{"formula": "Si(111), with one Cl on each top Si atom", "case": "recoil ejection of Si from the surface, kick along the outward normal to the Si atom, which has 4 Si-Si bonds to the surface and lies 2.83 Å below the highest atom, 1.15 nm² cell at 0 K, one trajectory after a recoil of 14.1 eV", "xc": "r2SCAN molecular dynamics", "outward normal displacement of Si at t = 49.03 fs [Å]": 3.57, "outward normal displacement of Si at t = 57.19 fs [Å]": 4.02, "outward normal displacement of Si at t = 67.77 fs [Å]": 4.56, "outward normal displacement of Si at t = 80.15 fs [Å]": 5.09, "outward normal displacement of Si at t = 92.57 fs [Å]": 5.53, "outward normal displacement of Si at t = 110.62 fs [Å]": 6.05}